Calculated properties

At the BLYP level, the (110) surface plane of aluminum nitride AlN [Fm-3m, #225] (15.7 Å thick layer) shows a computed electronic band gap of 1.39 eV. Measurements on bulk AlN (wurtzite, P63mc) find a band gap of 6.1 eV (0 K).
According to DFT-PBEsol, neutral V$_{Al}$ (site 1 of 2) in gallium aluminum nitride GaAl$_2$N$_3$ [Cmc2$_1$, #36] (supercell of 48 atoms) has an average outward movement of the atoms coordinating the defect site of 0.199 Å and a largest atomic shift in the host crystal of 0.205 Å.
According to rev-vdW-DF2, the (110) surface of GaSnTe2 [P4/mmm] (15.2 Å film) has a work function Φ of 4.82 eV.
At the DFT (LDA) level, Ni4GeSi3 [R3] shows a ΔE$_f$ of -0.41 eV atom⁻¹.
According to PW91, the bcc Sr(110) surface (16.5 Å thick layer) has a work function Φ of 2.62 eV. In the lab, Sr (Fm-3m) shows a work function of 2.76 eV.
At the DFT-PBEsol level, neutral V$_{Zr}$ in NbZrCN [P4/mmm, #123] ((001) biaxial strain ε = +3.6% (indexed on the ordered crystal's axes), 32 atoms per cell) shows a DOS within ~0.4 eV of E$_F$ of 0.362 states/eV per atom.
At the DFT-PBEsol level, the (110) surface plane of RuFe$_2$Pd intermetallic [P4/mmm, #123] (8.4 Å thick layer) (remark: not the ground state) shows a work function Φ of 4.84 eV.
At the MACE-MPA-0 (machine-learned potential) level, Co$_5$AgPd intermetallic [P2$_1$/m, #11] shows a VRH shear modulus G of 75.38 GPa, a Young's modulus E in the Hill approximation of 196.3 GPa, a frequency of the highest optical mode at Γ in the computed cell of 275.7 cm⁻¹, a mixing enthalpy with respect to R-3m Co$_5$Pd$_2$ and R-3m Co$_5$Ag$_2$ of 6.123 meV/atom, a ν$_H$ of 0.302 and a polycrystalline longitudinal sound velocity of 5.301 km s⁻¹.